trigonal EuCrTeO6 (P-31c) / r2SCAN / mean Bader basin volume V_Bader of Eu 16.3 Å^3 / mean Bader basin volume V_Bader of Cr 7.4 Å^3 / mean Bader basin volume V_Bader of Te 8.5 Å^3 / mean Bader basin volume V_Bader of O 13.8 Å^3
orthorhombic Nb2Ni3Rh3 (Pmmm) / r2SCAN / mean Bader basin volume V_Bader of Nb 12.1 Å^3 / mean Bader basin volume V_Bader of Ni 11.8 Å^3 / mean Bader basin volume V_Bader of Rh 15.6 Å^3